crystal	space group	theory	remark	result
LiCrAs2O7	C2	r2SCAN+U	has imaginary modes	upper limit of the phonon spectrum 1008 cm^-1; zone-center wavenumber ν_LO of the highest longitudinal mode 1008 cm^-1
Ti2O(PO4)2	P-1, #2	r2SCAN meta-GGA	-	upper limit of the phonon spectrum 1235 cm^-1; zone-center wavenumber ν_LO of the highest longitudinal mode 1229 cm^-1; first moment of the normalized phonon density of states 497 cm^-1; Debye temperature from the mean phonon frequency 954 K; widest gap in the phonon density of states 104 cm^-1; zero-point energy 92.5 meV/atom
Ca2NbO3N	Cmc2_1, #36	r2SCAN meta-GGA	-	upper limit of the phonon spectrum 973 cm^-1; zone-center wavenumber ν_LO of the highest longitudinal mode 973 cm^-1; first moment of the normalized phonon density of states 348 cm^-1; Debye temperature from the mean phonon frequency 667 K; widest gap in the phonon density of states 31 cm^-1; zero-point energy 64.6 meV/atom
La(CN2)F	P2_1/m, #11	r2SCAN meta-GGA	-	upper limit of the phonon spectrum 2183 cm^-1; zone-center wavenumber ν_LO of the highest longitudinal mode 2183 cm^-1; first moment of the normalized phonon density of states 478 cm^-1; Debye temperature from the mean phonon frequency 917 K; widest gap in the phonon density of states 689 cm^-1; zero-point energy 88.9 meV/atom